Calculated properties

[r²SCAN+SOC] monoclinic NbCoRu (C2/m): orbital moments (spins along [−0.18 0.08 1], Nb) = 0.002 μB, orbital moments (spins along [−0.18 0.08 1], Co) = 0.057 μB, orbital moments (spins along [0.28 1 0.17], Nb) = 0.000 μB, orbital moments (spins along [0.28 1 0.17], Co) = 0.061 μB
[r²SCAN] SrAuGa2Ge (Imm2), 197Au Mössbauer spectrum: quadrupole splitting (Au) = -0.79 mm/s, field gradient Vzz (Au) = -6.63 ×10²¹ V/m², field gradient's asymmetry (Au) = 0.87
[HSE06+SOC] Ca3C3Se (P-6m2): undoped carriers of each sign (900 K) = 1.8e+15 per cm³
[r²SCAN] cubic CoPd7 (Fm-3m): interband ε2 (3 eV) = 10, interband ε2 (5 eV) = 5.4
[HSE06 with a spin-orbit shift] Bi2Te2Se/SnSe2 heterobilayer: calculated lower sheet's gap = 1.452 eV, calculated upper sheet's gap = 0.506 eV
[r²SCAN+SOC] triclinic Ca2Bi2O5 (P-1), conduction electrons: Seebeck coefficient at 300 K (doping 1e+21 per cm³) = -28 μV/K
[HSE] monoclinic Rb2TcS3 (C2/m): calculated band gap = 0.97 eV
[r²SCAN+U] monoclinic Na2FeO3 (C2/m): nearest neighbours (Fe–O) = 1.84 Å, nearest neighbours (Na–O) = 2.21 Å
[r²SCAN] hexagonal ZrNb3S6 (P6_322): mean Bader basin volume (Zr) = 14.3 Å³, mean Bader basin volume (Nb) = 13.4 Å³, mean Bader basin volume (S) = 22.9 Å³
[r²SCAN+rVV10] monoclinic AuIn5Te8 (C2), Au-197 Moessbauer spectrometry: quadrupole splitting (Au) = 0.26 mm/s, field gradient Vzz (Au) = 2.47 ×10²¹ V/m², field gradient's asymmetry (Au) = 0.07
[r²SCAN+SOC] monoclinic Fe3NiP4 (Pm): orbital moments (spins along b, Ni) = 0.000 μB, orbital moments (spins along [−0.04 0 1], Ni) = 0.003 μB
[r²SCAN] jacobsite (Mn ferrite): mean spins with what they induce (Mn) = 4.61 μB, mean spins with what they induce (Fe) = 4.81 μB
[HSE] monoclinic TlCoVS3 (P2_1/m): calculated least direct gap = 1.12 eV, calculated band gap with spin-orbit coupling = 1.07 eV
[r²SCAN] tetragonal KAu4Sn2 (I-4c2): field gradient Vzz (Au) = -15.5 ×10²¹ V/m², field gradient's asymmetry (Au) = 0.80
[GW (G0W0@r²SCAN)] stillwellite-type lanthanum borogermanate (P3_1): calculated band gap = 7.12 eV
[r²SCAN with HSE06 band edges] tetragonal scheelite bismuth orthovanadate, Cl_O, under the most favorable growth conditions for the defect: formation energy with Fermi level in mid gap = 1.01 eV